Simulation summary

HSE06 run on Sn2Si2CGe3 (space group Amm2), at 2 GPa finished: DOS near E_F (about ±0.2 eV) = 0.068 states/eV per atom